MnGaSe2I (P2/m, monoclinic) by DFT (PBE) => net magnetization 0.00 μB/atom
Cr2SbTe (P-6m2) by HSE06 hybrid DFT => net magnetization 1.74 μB/atom
TaCrN2 (Imm2, orthorhombic), cell parameters taken from TaNbN2 by SCAN => net magnetization 0.27 μB/atom
LiGaV2O7 (C2, monoclinic) by PBE+U => net magnetization 0.00 μB/atom
La5Fe2Co17 (R-3m, rhombohedral) by DFT (PBE) => net magnetization 1.05 μB/atom
CoPtCu2 (P2/m, monoclinic) by WC => net magnetization 0.46 μB/atom
VSnS2Se2 (P3m1, trigonal), -1.6% isotropic strain within the (0001) plane by r²SCAN+rVV10 => net magnetization 0.18 μB/atom
MnFe3B4 (Pm, monoclinic) by DFT (PBEsol) => net magnetization 0.67 μB/atom
Fe2CoPt (Pmmm, orthorhombic) by DFT-LDA => net magnetization 1.65 μB/atom
CsLaFeTaO6 (F-43m, cubic) by DFT (PBE) => net magnetization 0.50 μB/atom
WVO4 (Cmmm, orthorhombic), (001)-layered antiferromagnetic order by DFT (PBE) => net magnetization 0.00 μB/atom
TiPS4, 2D form, cell parameters taken from CrPS4 by DFT (PBEsol) => net magnetization 0.08 μB/atom
CdNi3Zn4O8 (P3m1, trigonal) by PBE+U => net magnetization 0.38 μB/atom
MnFePdNi (P4mm, tetragonal), +2.25% [100]/[001] shear strain by DFT-LDA => net magnetization 1.82 μB/atom
K2NiO2 (I4/mmm), -3.6% biaxial strain in the (001) plane, other dimensions held by TASK => net magnetization 0.40 μB/atom
CrNbCN (R3m, rhombohedral) by DFT (PBEsol) => net magnetization 0.49 μB/atom